DFT results

Compound & Symmetry & Functional & Remark & ΔE$_{mix}$ vs. C2/m Sn$_{3}$GeO$_{8}$ and C2/m Ti$_{3}$GeO$_{8}$ [meV/atom] \\
\hline
TiSn$_{2}$GeO$_{8}$ & #2 & SCAN & doubtful: it includes the strain energy of another functional's geometry & 11.00 \\